First-principles data

At the r²SCAN level, Ga1 K1 O6 Se2 (Pnma) (at 300 K) shows a phonon thermal conductivity (κph) of 2.0 W/m-K, a phonon thermal conductivity of the isotopically pure crystal of 2.0 W/m-K, a phonon thermal conductivity for a grain size of 100 nm of 1.7 W/m-K, a lattice thermal diffusivity of 0.91 mm²/s, a CV/V of 2.17 MJ/(m³ K) and an anharmonic phonon line width in % of frequency (heat-capacity-weighted average) of 3.3.
According to r²SCAN, Ir1 Se1 Sn1 (P21/c) (at 300 K) has a phonon thermal conductivity (κph) of 14 W/m-K, a phonon thermal conductivity of the isotopically pure crystal of 14 W/m-K, a phonon thermal conductivity for a grain size of 100 nm of 6.6 W/m-K, a lattice thermal diffusivity of 7.3 mm²/s, a CV/V of 1.93 MJ/(m³ K) and an anharmonic phonon line width in % of frequency (heat-capacity-weighted average) of 0.44.
According to r2SCAN+U, Co1 Ga2 O6 Ti1 (R3) (at 300 K) has a phonon thermal conductivity (κph) of 7.2 W/m-K, a phonon thermal conductivity of the isotopically pure crystal of 7.2 W/m-K, a phonon thermal conductivity for a grain size of 100 nm of 4.7 W/m-K, a lattice thermal diffusivity of 2.3 mm²/s, a CV/V of 3.13 MJ/(m³ K) and an anharmonic phonon line width in % of frequency (heat-capacity-weighted average) of 2.7.
At the r²SCAN level, Ca2 O6 Pt1 Rh1 (C2/m) (at 300 K) shows a phonon thermal conductivity (κph) of 20 W/m-K, a phonon thermal conductivity of the isotopically pure crystal of 20 W/m-K, a phonon thermal conductivity for a grain size of 100 nm of 13 W/m-K, a lattice thermal diffusivity of 7.1 mm²/s, a CV/V of 2.82 MJ/(m³ K) and an anharmonic phonon line width in % of frequency (heat-capacity-weighted average) of 0.86.
According to r²SCAN, Hf2ZrPd4Sb4 (I-42m) (at 600 K) has a phonon thermal conductivity (κph) of 3.5 W/m-K, a phonon thermal conductivity of the isotopically pure crystal of 3.5 W/m-K, a phonon thermal conductivity for a grain size of 100 nm of 2.3 W/m-K, a lattice thermal diffusivity of 2.0 mm²/s, a CV/V of 1.80 MJ/(m³ K) and an anharmonic phonon line width in % of frequency (heat-capacity-weighted average) of 1.3.
At the r2SCAN+rVV10 level, Cr1 S1 Te1 (P3m1) (at 600 K) (remark: metallic, and in good metals electrons carry most of the heat; the lattice part leaves out scattering by electrons, so may be too high) shows a lattice thermal conductivity (κl) along [100] of 3.1 W/m-K, a κph ∥ b of 3.1 W/m-K and a lattice thermal conductivity along the c axis of 0.62 W/m-K.
According to r²SCAN, Ir1 O12 Sc6 (R-3) (at 300 K) has a lattice thermal conductivity (κl) along [100] of 6.1 W/m-K, a κph ∥ b of 6.1 W/m-K and a lattice thermal conductivity along the c axis of 7.5 W/m-K.
According to r2SCAN+U, Li1 Ni2 O10 P3 (P21/m) (at 300 K) has a phonon thermal conductivity (κph) of 5.5 W/m-K, a phonon thermal conductivity of the isotopically pure crystal of 5.6 W/m-K, a phonon thermal conductivity for a grain size of 100 nm of 3.7 W/m-K, a lattice thermal diffusivity of 2.2 mm²/s, a CV/V of 2.53 MJ/(m³ K) and an anharmonic phonon line width in % of frequency (heat-capacity-weighted average) of 2.0.
According to r2SCAN+rVV10, K2 P2 S7 Sm1 (C2) (at 300 K) has a lattice thermal conductivity (κl) along [100] of 0.72 W/m-K, a κph ∥ b of 0.64 W/m-K and a lattice thermal conductivity along the c axis of 0.41 W/m-K.
At the r²SCAN level, ZnBeSe2 (I-42d) (at 300 K) shows a phonon thermal conductivity (κph) of 18 W/m-K, a phonon thermal conductivity of the isotopically pure crystal of 19 W/m-K, a phonon thermal conductivity for a grain size of 100 nm of 7.2 W/m-K, a lattice thermal diffusivity of 9.7 mm²/s, a CV/V of 1.84 MJ/(m³ K) and an anharmonic phonon line width in % of frequency (heat-capacity-weighted average) of 0.55.
According to r²SCAN, B1 Na2 O3 Rb1 (Pmmn) (at 300 K) has a lattice thermal conductivity (κl) along [100] of 2.9 W/m-K, a κph ∥ b of 2.4 W/m-K and a lattice thermal conductivity along the c axis of 2.4 W/m-K.
According to r²SCAN, Hf1 N2 Zn1 (P3m1) (at 600 K) has a lattice thermal conductivity (κl) along [100] of 4.5 W/m-K, a κph ∥ b of 4.5 W/m-K and a lattice thermal conductivity along the c axis of 3.2 W/m-K.